DFT results

r2SCAN on HSE06 geometries predicts that substitutional molybdenum on the silicon site (Mo_Si) in 3C-silicon carbide (F-43m) (3C polytype, charge +1, spin 1/2, about D2d symmetry, nucleus: C with 4 Si at 1.87 to 1.89 Å, 4.77 Å from the atom with the most spin, mean of 8 alike) (remark: in a test radical the isotropic part was over 25% off the all-electron value) has an isotropic ¹³C hyperfine coupling constant of 3.41 MHz and a ¹³C anisotropic hyperfine parameter b (A∥ = a + 2b) of 0.41 MHz.